Computed values

HfAu2 [I4/mmm], (001) surface | r2SCAN | work function Φ 5.28 eV
Hf₄TiN₅ (101̄7) surface [R3̄m] | r2SCAN | work function Φ 2.80 eV
CsLi₃Ba₄As₃ (0001) surface [P6̄m2] | r2SCAN+rVV10 | work function Φ 1.83 eV
Nb₃Ni₂Si (1 1 0) surface [Imma], nonmagnetic calculation | r2SCAN | work function Φ 4.39 eV
V3RuSi8 [P4/mmm], (113) surface | LDA | work function Φ 4.70 eV
Na₃Ta₇N₁₂ (0 0 1) surface [C2/m] | r2SCAN | work function Φ 2.70 eV
Ti₉N₇ (2 1 1̄) surface [P1̄] | r2SCAN | work function Φ 3.01 eV
Ta3NbN4 [P-62m], (20-21) surface | r2SCAN | work function Φ 3.98 eV
HoAl₃ (022̄7) surface [R3̄m] | r2SCAN | work function Φ 4.08 eV
FeNi₂Ir₂ (0001) surface [R3̄m] | r2SCAN | work function Φ 5.62 eV
KHf₂S₄ (0 0 1) surface [P2₁/m] | r2SCAN | work function Φ 0.71 eV
Li₄RhH₄ (1 1 0) surface [I4/m] | PBEsol | work function Φ 1.71 eV
ScHfN2 [R-3m], (10-14) surface | r2SCAN | work function Φ 1.92 eV
Th₂GeC (101̄1) surface [R3̄m] | r2SCAN+rVV10 | work function Φ 2.73 eV
HfHgB (0001) surface [P3̄m1] | r2SCAN | work function Φ 4.68 eV
CaPd₄Al (2 0 1) surface [Cmmm] | r2SCAN | work function Φ 4.15 eV
TiTa4N5 [P63/mmc], (10-10) surface | r2SCAN | work function Φ 4.66 eV
HgHf₂Zr₂N₃ (101̄2) surface [P6₃/mmc] | r2SCAN | work function Φ 3.07 eV
Zr₃Mo₂Si₃C (213̄0) surface [P6₃/mcm] | r2SCAN | work function Φ 4.47 eV
Lu₂ReAl₃ (213̄0) surface [P6₃/mmc] | r2SCAN | work function Φ 3.71 eV
Ni18Ge7Si2 [R3m], (11-20) surface, no spin | r2SCAN | work function Φ 4.84 eV
Co₄Ni₅Al (1 3 1) surface [Cmmm] | r2SCAN | work function Φ 4.66 eV
ScTaAl₂ (2 0 3) surface [P4/mmm] | r2SCAN | work function Φ 4.05 eV
Ru5ZnAl7 [P-1], (231) surface | r2SCAN | work function Φ 4.76 eV